| Compound | Space group | Method | Result |
|---|---|---|---|
| orthorhombic Y2MnSbO7 | Imma | r2SCAN | largest atom-resolved magnetic moment 3.33 Bohr magnetons; net magnetization 0.00 T; energy gain of the FM state over the most stable alternative spin configuration -2 meV per magnetic atom |
| tetragonal CuIn3Sb2Te2(114) surface | P-4m2 | r2SCAN | specific surface energy 0.38 J/m2 |
| tetragonal CaRu2Al2B | P4/mmm | r2SCAN | density 5.26 g cm⁻³; decomposition energy (negative if stable) 38 meV atom⁻¹; energy of cohesion 5.22 eV atom⁻¹; total DOS at the Fermi energy 0.36 per eV per atom |
| perovskite calcium hafnium sulfide | - | r²SCAN+rVV10 | minimum site-exchange energy of two unlike atoms 1.54 eV |
| orthorhombic Co7Ni5 | Pmm2 | r2SCAN | largest atom-resolved magnetic moment 1.98 Bohr magnetons; net magnetization 1.49 T; unsigned degree of spin polarisation at EF 72 %; energy gain of the FM state over the most stable alternative spin configuration 52 meV per magnetic atom |
| monoclinic Sn7RuW8O32 | C2 | r2SCAN | calculated band gap Eg 0.94 eV |
| tetragonal YCu6Si2 | I4/mmm | r2SCAN | density 7.04 g cm⁻³; decomposition energy (negative if stable) 34 meV atom⁻¹; energy of cohesion 4.41 eV atom⁻¹; total DOS at the Fermi energy 0.28 per eV per atom |
| monoclinic Sc5S7 | C2/m | PBEsol | shear modulus 48 GPa; Young's modulus of elasticity 123 GPa |